We ran r²SCAN on wurtzite AlN containing 33.3 at.% ytterbium relative to total cations (cell and ions relaxed to zero stress, one Al32Yb16N48 SQS cell, single ferroelectric domain) (remark: not checked against measurements) and found that its elastic stiffness C11 is 276 GPa, its elastic stiffness C12 is 135 GPa, its elastic stiffness C13 is 125 GPa, its elastic stiffness C33 is 228 GPa and its elastic stiffness C44 is 86 GPa.
When H in an interstitial position (H_i) in alpha-O2Te is calculated with r2SCAN with HSE06 band edges (remark: the host's gap may be too narrow; the carriers probably lie mostly on the host's atoms; not checked against measurements), the (+/-) thermodynamic transition level above the valence band edge is 3.00 eV and the (+/-) thermodynamic transition level below the conduction band edge is 1.16 eV.
When dissociation of adsorbed BBB into B2* and B* on Al-terminated Al3Ti(110) is calculated with rev-vdW-DF2 (remark: not checked against measurements; the surface itself rearranges), the reaction energy with each species adsorbed separately is 0.72 eV.
When N,N'-diisopropyl-N'',N''-dimethylguanidine adsorbed on hydroxylated α-Al2O3(0001), with 15.3 bridging OH per nm² (coverage 0.73 per nm², intact) is calculated with RPBE-D3//r2SCAN+rVV10 (remark: not checked against measurements), the E_slab+ads − E_slab − E_ads,free is -1.06 eV.